formula & space group & case & experiment & theory & remark & result \\
\hline
U$_{2}$Rh$_{2}$Ga & P4/mbm & - & - & PET-OMat-S (machine-learned potential) & - & elastic stiffness constant C$_{44}$ 38.07 GPa; Poisson's ratio (Hill) 0.398; isotropic aggregate V$_{P}$ 3.607 km s⁻¹; S-wave velocity of the polycrystalline material 1.484 km s⁻¹; Debye temperature derived from elastic moduli 185.1 K \\
Ba$_{3}$Ti$_{2}$O$_{7}$ & Imm2 & -3% biaxial strain in the (010) plane & - & rigid-ion Morse (force field) & doubtful & energy difference ΔE with respect to the unstrained lattice 16.56 meV per atom; avg. in-plane stress (+ = tension) -6.555 GPa \\
RbTaBr$_{3}$ & P6$_{3}$/mmc & - & - & rSCAN & doubtful: a missing or small moment may come from starting with too little spin, or none & calculated VBM–CBM gap 0.0 eV \\
ordered Hf$_{0.5}$Ti$_{1.5}$Pb & P$\bar{3}$m1 & on the lattice of HfTi3Sn2 & - & GGA-PBEsol & doubtful: the average over energy may be far from the value at the Fermi level itself, and can even change the other way & N(E) within ~0.4 eV of E$_{F}$ 0.957 states/eV per atom \\
UAs & P63/mmc & started as wurtzite & UAs (face-centred cubic, Fm-3m): density = 10.77 g/cm³ & GGA-PBEsol & - & calculated density 8.951 g/cc; mean nearest-neighbor separation 2.800 Å; unit-cell parameter a 4.849 Å; lattice constant c 5.702 Å; shortest interatomic distance involving U 2.800 Å \\
Zr$_{2}$CoSi$_{3}$ & P6$_{3}$/mmc & - & - & GGA-PBEsol & - & calculated VBM–CBM gap 0.0 eV \\
CrSn2 & P6222 & -0.75% biaxial strain in the (0001) plane & - & r2SCAN+SOC & - & magnetization M 1.0 μ_B/atom \\
Sc$_{2}$Te$_{3}$ (scandium(III) telluride) & Fddd & +3.6% shear strain between [100] and [001] & - & GAM & - & energy difference ΔE with respect to the unstrained lattice 2.389 meV per atom; shear component of the stress tensor 0.663 GPa \\